Simulation summary

N in place of one Mo atom 2.3 Å below the Mo/Si-terminated tetragonal MoSi2(110) surface (N relaxes off the site) was studied in BEEF-vdW on rescaled rev-vdW-DF2 geometries (remark: the same calculation in rev-vdW-DF2 missed its lab check on pure metals; metastable, as the impurity lies over 1 eV lower away from the site), where its E_subst for N replacing Mo, with μ(N) = E(NH3, gas) − (3/2)E(H2, gas) and μ(Mo) = E(solid Mo) per atom equals 5.18 eV and its segregation energy relative to the equivalent site 4.6 Å below the surface (negative if this site is favored) equals -0.12 eV.

Within RPBE on rescaled rev-vdW-DF2 geometries, Cu in place of one Co atom 0.2 Å below the Al/Co-terminated CoAl(110) surface (remark: the same calculation in rev-vdW-DF2 missed its lab check on pure metals) is found to have an incorporation energy of Cu in place of Co with respect to crystalline Cu and ferromagnetic crystalline Co of -0.09 eV and a segregation energy relative to the equivalent site 4.1 Å below the surface (negative if this site is favored) of -1.04 eV.

Within RPBE on rescaled rev-vdW-DF2 geometries, a single arsenic atom substituted into the ruthenium lattice 3.0 Å beneath the (10-10) face (remark: the same calculation in rev-vdW-DF2 missed its lab check on pure metals) is found to have an E_subst for As replacing Ru, with μ(As) = E(AsH3, gas) − (3/2)E(H2, gas) and μ(Ru) = E(solid Ru) per atom of 0.73 eV and a segregation energy relative to the equivalent site 4.6 Å below the surface (negative if this site is favored) of 0.21 eV.

Ti-substituted Al3Ti(110) (Al-terminated, one Al → Ti, site depth 4.0 Å) was studied in RPBE on rescaled rev-vdW-DF2 geometries (remark: the same calculation in rev-vdW-DF2 missed its lab check on pure metals), where its Ti-for-Al substitution energy vs. solid titanium and aluminum equals 0.30 eV.

Within r2SCAN+rVV10 on rescaled rev-vdW-DF2 geometries, a single platinum atom substituted into the copper lattice 3.7 Å beneath the (110) face (remark: the same calculation in rev-vdW-DF2 missed its lab check on pure metals) is found to have a Pt-for-Cu substitution energy vs. solid platinum and copper of -0.64 eV.

Within r2SCAN+rVV10 on rescaled rev-vdW-DF2 geometries, Ag in place of one Mo atom 2.3 Å below the stepped Mo(321) surface (remark: the same calculation in rev-vdW-DF2 missed its lab check on pure metals) is found to have an Ag-for-Mo substitution energy vs. solid silver and molybdenum of 2.31 eV and a segregation energy relative to the equivalent site 4.0 Å below the surface (negative if this site is favored) of 0.32 eV.

Within RPBE on rescaled rev-vdW-DF2 geometries, Al in place of one N atom 0.8 Å below the N-terminated ε-TaN(10-11) surface (Al relaxes off the site) (remark: the same calculation in rev-vdW-DF2 missed its lab check on pure metals) is found to have a substitution energy (Al taken from solid Al, N returned to gaseous NH3 minus 3/2 H2) of 0.94 eV and a segregation energy relative to the equivalent site 4.8 Å below the surface (negative if this site is favored) of -6.38 eV.

As substituting for one Rh atom at a depth of 0.2 Å in Al/Rh-terminated RhAl(110) (optimized geometry has As off its nominal site) was studied in rev-vdW-DF2 (remark: this method missed its lab check on pure metals), where its E_subst for As replacing Rh, with μ(As) = E(AsH3, gas) − (3/2)E(H2, gas) and μ(Rh) = E(solid Rh) per atom equals 0.50 eV and its segregation energy relative to the equivalent site 4.3 Å below the surface (negative if this site is favored) equals -2.51 eV.

a single substitutional In impurity in the surface plane of Pt(111) was studied in rev-vdW-DF2 (remark: this method missed its lab check on pure metals), where its E_subst for In replacing Pt, with μ(In) = E(InH3, gas) − (3/2)E(H2, gas) and μ(Pt) = E(solid Pt) per atom equals -4.17 eV and its segregation energy relative to the equivalent site 4.6 Å below the surface (negative if this site is favored) equals -0.74 eV.

Within BEEF-vdW on rescaled rev-vdW-DF2 geometries, substitutional F at a top-layer Co site of the Co/Si-terminated CoSi2(110) surface (optimized geometry has F off its nominal site) (remark: the same calculation in rev-vdW-DF2 missed its lab check on pure metals) is found to have an E_sub (F from HF(g) − ½ H2(g), Co to FM bulk Co) of -0.05 eV and a segregation energy relative to the equivalent site 3.8 Å below the surface (negative if this site is favored) of -2.57 eV.

Br in place of one Ti atom 4.2 Å below the Si-terminated C49-TiSi2(021) surface (axes a < c < b, Br relaxes off the site) was studied in BEEF-vdW on rescaled rev-vdW-DF2 geometries (remark: the same calculation in rev-vdW-DF2 missed its lab check on pure metals; the real surface would probably be partly covered by its own adatoms), where its substitutional formation energy E_f (μ_Br from gaseous HBr minus 1/2 H2, μ_Ti from bulk solid Ti) equals 7.08 eV.

hafnium incorporated at one Si lattice site 4.4 Å beneath the Si-terminated (112) surface of WSi2 (tetragonal) was studied in r2SCAN+rVV10 on rescaled rev-vdW-DF2 geometries (remark: the same calculation in rev-vdW-DF2 missed its lab check on pure metals), where its Hf-for-Si substitution energy vs. solid hafnium and silicon equals 1.28 eV.

Within r2SCAN+rVV10 on rescaled rev-vdW-DF2 geometries, As in place of one Si atom 4.6 Å below the Si-terminated NiSi2(111) surface (remark: the same calculation in rev-vdW-DF2 missed its lab check on pure metals) is found to have an E_subst for As replacing Si, with μ(As) = E(AsH3, gas) − (3/2)E(H2, gas) and μ(Si) = E(solid Si) per atom of 0.44 eV.

Si_Pt in PtSi(011) (Si termination, depth 4.0 Å) (b < a < c setting) was studied in RPBE on rescaled rev-vdW-DF2 geometries (remark: the same calculation in rev-vdW-DF2 missed its lab check on pure metals), where its Si-for-Pt substitution energy vs. solid silicon and platinum equals 2.72 eV.

Br in place of one Si atom 4.1 Å below the Si-terminated NbSi2(10-12) surface was studied in r2SCAN+rVV10 on rescaled rev-vdW-DF2 geometries (remark: the same calculation in rev-vdW-DF2 missed its lab check on pure metals), where its substitutional formation energy E_f (μ_Br from gaseous HBr minus 1/2 H2, μ_Si from bulk solid Si) equals 3.00 eV.

a single molybdenum atom substituted into the niobium lattice 4.6 Å beneath the (110) face was studied in rev-vdW-DF2 (remark: this method missed its lab check on pure metals), where its Mo-for-Nb substitution energy vs. solid molybdenum and niobium equals -0.27 eV.

Within rev-vdW-DF2, C substituting for one Si atom at a depth of 2.5 Å in Ni/Si-terminated NiSi(111) (b < a < c setting) (remark: this method missed its lab check on pure metals; metastable, as a structure with a displaced host atom lies lower) is found to have a C-on-Si formation energy E_form (chemical potentials: gas-phase CH4 − 2 H2 for C, elemental solid for Si) of 4.04 eV and a segregation energy relative to the equivalent site 4.9 Å below the surface (negative if this site is favored) of -0.17 eV.

Within BEEF-vdW on rescaled rev-vdW-DF2 geometries, Br-substituted TaSi2(10-12) (Si-terminated, one Si → Br, site depth 4.2 Å) (remark: the same calculation in rev-vdW-DF2 missed its lab check on pure metals) is found to have a substitutional formation energy E_f (μ_Br from gaseous HBr minus 1/2 H2, μ_Si from bulk solid Si) of 3.77 eV.

a single chlorine atom substituted into the rhodium lattice 3.7 Å beneath the (100) face was studied in r2SCAN+rVV10 on rescaled rev-vdW-DF2 geometries (remark: the same calculation in rev-vdW-DF2 missed its lab check on pure metals), where its substitutional formation energy E_f (μ_Cl from gaseous HCl minus 1/2 H2, μ_Rh from bulk solid Rh) equals 3.56 eV.

Within RPBE on rescaled rev-vdW-DF2 geometries, Zn in place of one Ir atom 0.7 Å below the stepped Ir(211) surface (remark: the same calculation in rev-vdW-DF2 missed its lab check on pure metals) is found to have a Zn-for-Ir substitution energy vs. solid zinc and iridium of -0.84 eV and a segregation energy relative to the equivalent site 4.6 Å below the surface (negative if this site is favored) of -0.93 eV.

Within r2SCAN, Nb on Ti's site in amorphous Ti42C17N41 (mean over sites) (remark: not checked against measurements; a learned potential made the glass) is found to have a substitution energy relative to bulk Nb and bulk Ti of 1.03 eV.

Within BEEF-vdW on rescaled rev-vdW-DF2 geometries, substitutional C at a top-layer Al site of the Al-terminated θ-CuAl2(001) surface (optimized geometry has C off its nominal site) (remark: the same calculation in rev-vdW-DF2 missed its lab check on pure metals) is found to have a C-on-Al formation energy E_form (chemical potentials: gas-phase CH4 − 2 H2 for C, elemental solid for Al) of 2.87 eV and a segregation energy relative to the equivalent site 4.7 Å below the surface (negative if this site is favored) of -0.76 eV.

substitutional Si at a top-layer Al site of the Al/Ni-terminated NiAl(110) surface was studied in r2SCAN+rVV10 on rescaled rev-vdW-DF2 geometries (remark: the same calculation in rev-vdW-DF2 missed its lab check on pure metals), where its Si-for-Al substitution energy vs. solid silicon and aluminum equals 0.10 eV and its segregation energy relative to the equivalent site 4.2 Å below the surface (negative if this site is favored) equals -0.27 eV.

F-substituted IrSi(011) (Si-terminated, one Si → F, site depth 2.7 Å) (b < a < c setting) was studied in BEEF-vdW on rescaled rev-vdW-DF2 geometries (remark: the same calculation in rev-vdW-DF2 missed its lab check on pure metals), where its substitutional formation energy E_f (μ_F from gaseous HF minus 1/2 H2, μ_Si from bulk solid Si) equals 4.75 eV and its segregation energy relative to the equivalent site 4.5 Å below the surface (negative if this site is favored) equals 0.52 eV.